Computed values

Task: estimate the ωB97M-V/SMD//B3LYP-D4 result for the second transition state in the aqueous cleavage of the Si-O bond of Si(C6H5)(OH)2-OSiH3 (a cluster model of a low-k film or a silane's monolayer) by water (3 further explicit waters, in pure water, associative path; at this point: H transfer).
Answer: Wiberg bond index of the Si–O bond to the leaving group 0.54, central Si atomic charge (IAO) 1.78 e and IAO atomic charge on the departing O atom -1.04 e

Q: What does r2SCAN give for an O atom (bonded to 4 In; 3.24 Å from the defect) at interstitial H (charge +1; as a hydroxyl; nearest metals Ga at 2.4 Å, Ga at 2.6 Å, Ga at 2.6 Å, In at 2.6 Å and In at 2.9 Å) in amorphous In-Ga-Zn oxide (In:Ga:Zn = 3:2:1) (remark: such values missed their lab check; a learned potential made the glass)?
A: The C_Q (e²qQ/h) of ¹⁷O is 3.68 MHz and the EFG tensor asymmetry is 0.58.

Task: estimate the HISS result for a carbon substitutional on boron in cubic BN (spin-polarized, total moment 0 μB at charge state +1 and 1 μB at charge state 0) (remark: one charge is never the lowest (negative U)).
Answer: offset ΔQ of the potential energy curve minima for charge states +1 and 0 1.71 amu^½ Å and maximum atomic displacement between charge states +1 and 0 0.31 Å

Task: estimate the LC-ωPBE-D3(BJ)/SMD//B3LYP-D4 with no outer waters result for the aqueous equilibrium [TaO(OH)4(H2O)]⁻ + C6H6O3 ⇌ [TaO(C6H5O3)(OH)3]⁻ + 2 H2O (ligand, in any protonation state: maltolate) (remark: not checked against measurements, and ωB97M-V/SMD's mean absolute error on binding constants is 9.3 log units).
Answer: log K at 25 °C 8.3